{"compound": "SeTi₂", "space_group": "P6₃/mmc", "method": "r2SCAN", "remark": "without LO-TO splitting", "highest optical phonon frequency at Γ [cm-1]": 334}
{"compound": "SSn₆Te₅", "space_group": "P3̄m1", "system": "at 1 GPa", "method": "r2SCAN", "minimum optical phonon frequency ω_min at the Γ point (imaginary modes negative) [cm-1]": -61.04}
{"compound": "F₃HLa₄Se₂Te₂", "space_group": "Cm", "method": "HSE06", "average distance from H to its 3 nearest neighbors [Å]": 2.431, "average distance from F to its 3 nearest neighbors [Å]": 2.442}
{"compound": "L12 Au₃Cu", "method": "PET-MAD-S 1.6 (machine-learned potential)", "remark": "without LO-TO splitting", "highest optical phonon frequency at Γ [cm-1]": 151}